Calculated properties

Q: What does r2SCAN+rVV10 give for Bi2 O2 Sr2 Te3 [C2/m] (temperature: 600 K)?
A: The cubic forces at classical thermal displacements percent of harmonic is 29, the four phonon percent of heat carrying phonons scattering is 19 and the tunnelling percent of conductivity is 18.

Task: estimate the r2SCAN meta-GGA result for Ca2 Mg1 O6 Pt1 [P2_1/c] (temperature: 300 K).
Answer: lattice thermal conductivity 5.3 W/(m K), isotopically pure lattice thermal conductivity 5.3 W/(m K), lattice thermal conductivity in 100 nm grains 3.7 W/(m K), lattice thermal diffusivity 1.9 mm²/s, isochoric heat capacity 2.83 MJ/(m³ K) and heat capacity weighted anharmonic linewidth percent of frequency 2.0

Q: What does r2SCAN meta-GGA give for Bi2RuO6 [C2/m] (remark: has imaginary modes)?
A: The most imaginary phonon frequency is -60 cm-1.

Task: estimate the HSE06 + SOC result for holes in the valence band of B1 Mg2 O5 Sc1 [Pbam].
Answer: Seebeck coefficient at 600 K (doping 1e+18 per cm³) 763 μV/K, Seebeck coefficient at 600 K (doping 1e+19 per cm³) 564 μV/K, Seebeck coefficient at 600 K (doping 1e+20 per cm³) 367 μV/K and Seebeck coefficient at 600 K (doping 1e+21 per cm³) 179 μV/K